First-principles data

the transition state of the first step in aqueous-phase Hf-O cleavage of the HfO₂ model compound Hf(OH)₃-OHf(OH)₃ by F⁻ (6 further explicit waters, etchant at 1 mol/L, a path on which the metal first binds the new group; at this point: Hf-F forms) was studied in ωB97M-V/SMD//B3LYP-D4, where its Hf-O Wiberg bond order (bond to the leaving group) equals 0.42, its intrinsic atomic orbital charge on the central Hf equals 1.70 e, its intrinsic atomic orbital charge on the leaving O equals -0.82 e and its Hf-F Wiberg bond order (forming bond) equals 0.11.
Within ωB97M-V/SMD//B3LYP-D4, the first transition state in the aqueous cleavage of the Hf-O bond of HfF3-OSi(OH)3 (a cluster model of a silicate of Hf) by HF with H3O⁺ (3 further explicit waters, etchant at 1 mol/L, its parts already together, a path on which the metal first binds the new group; at this point: Hf-F forms and H transfer) is found to have a Hf-O Wiberg bond order (bond to the leaving group) of 0.32, an intrinsic atomic orbital charge on the central Hf of 1.87 e, an intrinsic atomic orbital charge on the leaving O of -0.82 e and a Hf-F Wiberg bond order (forming bond) of 0.10.
the transition state for hydrolytic cleavage of the Hf-O bond of the Hf(OH)F₂-OHf(OH)₃ cluster of HfO₂ under acid attack by H₃O⁺ in water (3 further explicit waters, etchant at 1 mol/L, hydrolysis; at this point: Hf-O breaks) was studied in ωB97M-V/SMD//B3LYP-D4, where its Hf-O Wiberg bond order (bond to the leaving group) equals 0.05, its intrinsic atomic orbital charge on the central Hf equals 1.90 e and its intrinsic atomic orbital charge on the leaving O equals -0.84 e.
the first intermediate in the aqueous cleavage of the Hf-O bond of Hf(OSiH3)2(OH)-OSiH3 (a cluster model of a silicate of Hf) by HF (3 further explicit waters, etchant at 1 mol/L, a path on which the metal first binds the new group; at this point: with the bond whole and a new group other than water on the metal) was studied in ωB97M-V/SMD//B3LYP-D4, where its Hf-O Wiberg bond order (bond to the leaving group) equals 0.61, its intrinsic atomic orbital charge on the central Hf equals 1.75 e, its intrinsic atomic orbital charge on the leaving O equals -0.98 e and its Hf-F Wiberg bond order (new bond) equals 0.65.